{"compound": "AuAg2La2", "space_group": "Amm2", "method": "r²SCAN", "unscreened Drude plasma energy [eV]": 3.69, "minimum unscreened plasma energy over polarizations [eV]": 3.55, "energy of the lowest plasmon mode [eV]": 10.66, "plasmonic quality factor −ε_1/ε_2 at 633 nm": 0.81, "solar absorptance at zero transmittance [%]": 37, "visible light transmittance of a 10 nm film [%]": 43}
{"compound": "PbAgF6", "space_group": "P-1", "method": "r²SCAN", "VB1–VB2 splitting in the spin channel of the VBM [eV]": 0.11}
{"compound": "PdKCl2F", "space_group": "P4/mmm", "method": "r²SCAN", "electron effective mass in the ab plane [m_0]": 0.99, "conduction-band effective mass along c [m_0]": 0.71}
{"compound": "Zn2Ag3Mg", "space_group": "Cmmm", "method": "r²SCAN", "modulus of rigidity [GPa]": 31.0, "Young's modulus E [GPa]": 83.6, "Poisson's ratio σ": 0.35, "density [g/cm^3]": 8.16, "bulk modulus −V(∂P/∂V) [GPa]": 91.8, "universal anisotropy index A^U": 4.9}
{"compound": "ordered SnBr0.5Cl1.5", "space_group": "C2/m", "method": "r²SCAN+SOC", "SOC-induced valence-band spin splitting [meV]": 0.00, "valence-band spin-splitting constant [eV Å]": 0.00, "spin splitting Δ_CB [meV]": 0.00, "spin-splitting coefficient α_CB [eV Å]": 0.00}
{"compound": "Al6CuLa", "space_group": "P4/mmm", "method": "r²SCAN", "absolute value of the nuclear quadrupole coupling constant of copper [MHz]": 9.73, "highest Cu NQR frequency [MHz]": 4.87}
{"compound": "CoO2", "space_group": "Pnma", "method": "r²SCAN+U", "average Bader charge of Co [e]": 1.68, "average Bader charge of O [e]": -0.84}
{"compound": "Au3Zr2Sc", "space_group": "Cmmm", "method": "r²SCAN", "bulk resistivity times mean free path along the axis where the product is largest [×10⁻¹⁶ Ω m²]": 28.2, "spin polarization P of the electric current [%]": -7}
{"compound": "CuHoSb2", "space_group": "P4/nmm", "method": "r²SCAN", "Bader volume averaged over Ho sites [Å³]": 17.1, "Bader volume averaged over Cu sites [Å³]": 14.9, "Bader volume averaged over Sb sites [Å³]": 29.0}
{"compound": "RbLiRuCl6", "space_group": "P312", "method": "r²SCAN+rVV10", "density of states effective mass for electrons [m_0]": 11, "CB effective density of states at 300 K [cm⁻³]": 8.8e+20, "spacing of the two lowest conduction bands in the spin channel of the CBM [eV]": 0.03, "energy of the opposite-spin conduction band minimum above the CBM [eV]": 1.47, "effective hole mass [m_0]": 7.0, "valence-band density-of-states effective mass [m_0]": 4.9}
{"compound": "VCl3·6H2O", "space_group": "P21/c", "method": "r²SCAN+U+rVV10 shifted to the HSE06 gap", "RI (long-wavelength limit)": 1.60, "high-frequency dielectric constant": 2.57, "n(589 nm)": 1.62, "Δn(λ → ∞)": 0.078, "Δn(589 nm)": 0.084, "ν_d": 47}
{"compound": "Pt2MgLaP2", "space_group": "P-3m1", "method": "r²SCAN", "bulk resistivity times mean free path along the axis where the product is largest [×10⁻¹⁶ Ω m²]": 141}
{"compound": "ThNa4S4", "space_group": "C2/m", "method": "r²SCAN+SOC", "SOC-induced valence-band spin splitting [meV]": 0.00, "valence-band spin-splitting constant [eV Å]": 0.00, "spin splitting Δ_CB [meV]": 0.00, "spin-splitting coefficient α_CB [eV Å]": 0.00}
{"compound": "SnBeSb2", "space_group": "I-42d", "method": "GW (G0W0@HSE06)", "calculated E_g [eV]": 0.81}
{"compound": "Mn3MgCuO8", "space_group": "C2/m", "method": "r²SCAN+U", "calculated minimum direct band gap [eV]": 1.26}
{"compound": "Ni2SnTe3", "space_group": "P-3m1", "method": "r²SCAN+rVV10", "imaginary part of the dielectric constant due to interband transitions at 3 eV": 12, "imaginary part of the dielectric constant due to interband transitions at 5 eV": 6.1}
{"compound": "La4Sb3Te", "space_group": "P2/c", "method": "r²SCAN+rVV10", "bulk resistivity times mean free path along the axis where the product is largest [×10⁻¹⁶ Ω m²]": 35.9}
{"compound": "Mn4WTa", "space_group": "P-3m1", "method": "r²SCAN", "bulk resistivity times mean free path along the axis where the product is largest [×10⁻¹⁶ Ω m²]": 32.5}
{"compound": "ordered Ba1.5Ca0.5Si", "space_group": "Ibam", "method": "r²SCAN", "hole effective mass along the a axis [m_0]": 0.34, "hole effective mass along c [m_0]": 0.38, "effective mass of holes in the b direction [m_0]": 1.4}
{"compound": "C24H24I6N12O2", "space_group": "P-1", "method": "r²SCAN+rVV10", "average Bader charge of C [e]": 0.58, "average Bader charge of H [e]": 0.24, "average Bader charge of O [e]": -1.27, "average Bader charge of N [e]": -1.30, "average Bader charge of I [e]": -0.25}
{"compound": "TaMnLa2N5", "space_group": "Cmc21", "method": "r²SCAN", "calculated E_gap with SO coupling [eV]": 0.00}
{"compound": "ordered ScGa1.5Al1.5", "space_group": "Pmmm", "method": "r²SCAN", "remark": "metallic, and in good metals electrons carry most of the heat", "ratio of bulk modulus to shear modulus": 1.35, "longitudinal wave velocity [km s⁻¹]": 6.16, "shear wave velocity [km s⁻¹]": 3.76, "Debye sound velocity v_D [km s⁻¹]": 4.16, "θ_D [K]": 483, "κ_L,min [W m⁻¹ K⁻¹]": 1.2}
{"compound": "Bi5RhMg2", "space_group": "Cmcm", "method": "r²SCAN+rVV10", "ω_p [eV]": 3.30, "r.m.s. Fermi speed [×10⁵ m/s]": 5.28, "product of resistivity and mean free path [×10⁻¹⁶ Ω m²]": 25.3, "minimum plasma frequency [eV]": 2.74, "maximum plasma frequency [eV]": 3.69, "resistivity scaling figure of merit ρλ for the best axis [×10⁻¹⁶ Ω m²]": 20.7}
{"compound": "KCoPO4·H2O", "space_group": "Pc", "method": "r²SCAN+U shifted to the HSE06 gap", "RI (long-wavelength limit)": 1.62, "high-frequency dielectric constant": 2.62, "n(589 nm)": 1.63, "Δn(λ → ∞)": 0.023, "Δn(589 nm)": 0.024, "ν_d": 66}